1. MgAu$_{2}$F$_{8}$ [P2$_{1}$/c]: r2SCAN computed largest eigenvalue gap in the neighborhood of the Fermi level 2.563 eV, computed HOMO-LUMO gap 2.563 eV
2. YCuPbS3 [Pnma], Bi substituting for Pb, 1 in 8: HSE06 computed largest eigenvalue gap in the neighborhood of the Fermi level 1.045 eV, computed HOMO-LUMO gap 0.700 eV, net spin magnetic moment per cell 1 μ_B, largest atomic spin magnetic moment 0.305 μ_B
3. In3GaAl2As6 [Cm], neutral Al-on-In antisite (site 1 of 3), 36-atom cell: r2SCANh computed largest eigenvalue gap in the neighborhood of the Fermi level 1.382 eV, computed HOMO-LUMO gap 1.382 eV
4. Pb$_{5}$CdSe$_{3}$Te$_{3}$ [P1]: mTASK computed largest eigenvalue gap in the neighborhood of the Fermi level 1.272 eV, computed HOMO-LUMO gap 1.272 eV